Calculated properties

Compound & Symmetry & System & Method & Remark & Result \\
\hline
Li5Ir6Al & Immm & on the lattice of Mg5Ir6Al & HSE06 hybrid DFT & - & calculated band-gap energy 0.00 eV \\
C$_{20}$H$_{10}$N$_{2}$ & P-1 & - & RS-DDH & - & calculated direct band gap 2.300 eV \\
CBr$_{2}$Se$_{4}$ & Pna2$_{1}$ & uniaxial strain ε = -1.5% along [010] & rVV10 & doubtful: it relaxed to a cell whose proportions differ from the given one's by over 8% & hole conductivity effective mass (directional harmonic mean) 4.128 m₀; strain energy per atom 0.302 meV per atom; uniaxial stress (tension positive) -0.243 GPa \\
gold copper arsenide (Au$_{2}$CuAs) & P4/mmm & - & HSE06 hybrid DFT & - & calculated band-gap energy 0.00 eV \\
LuScSi & I4/mmm & -1% biaxial strain in the (001) plane & DFT-LDA & - & electronic density of states near the Fermi level (within about 0.2 eV) 1.274 states/eV per atom \\
Cd3HgZn4Se8 & R3m & at 4.5 GPa & r2SCAN meta-GGA & - & cell volume per atom 24.1 Å^3/atom \\
UCd$_{2}$P$_{2}$O$_{10}$ & C2/m & - & r2SCAN meta-GGA & - & enthalpy of formation -2.43 eV atom⁻¹ \\
Ge$_{6}$Si$_{5}$C$_{3}$ & Cm & uniaxially strained by +2% along [001], zero transverse strain & GFN1-xTB (tight binding) & - & electronic density of states near the Fermi level (within about 0.4 eV) 0.096 states/eV per atom \\
C8H8I4 & P21/c & +3% uniaxial strain along [010] & r2SCAN meta-GGA & - & electron effective mass m* 1.85 m₀ \\
MoZrSeTe$_{3}$ & P3m1 & sheared by +2.25% between the [11-20] and [0001] axes & rVV10 & - & electronic density of states near the Fermi level (within about 0.4 eV) 0.375 states/eV per atom; strain energy per atom 0.520 meV per atom; shear stress τ 0.020 GPa \\
C2H7N3O2 & P-1 & at 2 GPa & rVV10 & - & electron effective mass m* 3.01 m₀ \\
strontium calcium magnesium chloride (Sr$_{2}$CaMgCl$_{8}$) & Cmmm & biaxially strained by +1% in the (100) plane & HSE06 hybrid DFT & - & unit cell dimension a 9.091 Å; cell length b 9.268 Å; lattice parameter c 8.485 Å; ρ$_{calc}$ 2.430 g/cm³; ⟨d$_{NN}$⟩ 2.647 Å; minimum first-shell coordination distance d$_{min}$ of Cl 2.525 Å \\
Pb$_{2}$SnSiAs$_{4}$ & I-42m & - & HSE06 hybrid DFT & - & calculated band-gap energy 0.00 eV \\
ordered CdSe$_{0.125}$Te$_{0.875}$ & Fmm2 & - & DFT (PBEsol) & - & cell volume per atom 33.5 Å^3/atom \\
Ca$_{2}$PI & P3m1 & - & DFT-LDA & without LO-TO splitting & highest phonon wavenumber at q = 0 (without LO–TO splitting) 267 cm^-1 \\
FePt$_{5}$ intermetallic & P4/mmm & magnetic moments in a 120° spiral & AM05 & - & net magnetic moment μ 0.00 Bohr magnetons per atom \\